Simulation summary

formula & system & functional & remark & centre of the Zr d level in the conduction band measured from the top of the valence band [eV] & conduction-band Zr d-level bottom (VBM set to zero) [eV] & upper edge of the zirconium d resonance in the conduction band with respect to the valence-band maximum [eV] & fractional occupancy f of the Zr d resonance in the conduction band [%] & Zr contribution to the Zr d-derived level in the conduction band [%] \\
\hline
InGaZnO4 (R3m) with Zr on 11.1% of the In sites (1.4×10²¹ cm⁻³) & crystal with Ga and Zn in separate layers, periodic array of neutral dopants, at the undoped r2SCAN lattice, no spin-orbit coupling & r2SCAN & not checked against measurements & 4.58 & 4.07 & 5.39 & 0.0 & 56 \\
Zn-site-doped ZnO (P63mc, [Zr]/([Zr]+[Zn]) = 2.78%, N_Zr = 1.2×10²¹ cm⁻³) & without spin-orbit coupling, periodic arrangement of neutral dopant atoms, undoped bulk r2SCAN cell dimensions & r2SCAN & not checked against measurements & 4.17 & 4.05 & 4.24 & 0.0 & 70 \\
InGaZnO$_{4}$ (space group R3m) doped with 3.1×10²¹ cm⁻³ Zr on 25% of the In sites & ordered uncharged dopants in a crystal with separate gallium and zinc layers, r2SCAN-optimized lattice of the undoped material, spin-orbit effects ignored & LAK on r2SCAN geometries & not checked against measurements & 4.82 & 4.28 & 5.68 & 0.0 & 63 \\